DFT results

| Formula | Symmetry | Functional | Result |
|---|---|---|---|
| orthorhombic Cs2As3 | Fmmm, no. 69 | HSEsol | ΔH_f -0.5 eV per atom |
| monoclinic ZnAu2RhO4 | P2/m, no. 10 | PBEsol, Reuss's bound at 300 K | PBEsol-calculated K_Reuss at room temperature 145.5 GPa |
| EuIr2Si2 | I4/mmm | r²SCAN | mass density 11.52 g/cm³; formation energy ΔE_cp relative to the most competing phases -132 meV atom⁻¹; cohesive energy 6.21 eV per atom; Fermi-level density of states 0.51 per eV per atom |
| rhombohedral RbAg4As2 | R-3m, no. 166 | r²SCAN | ΔH_f -0.1 eV per atom |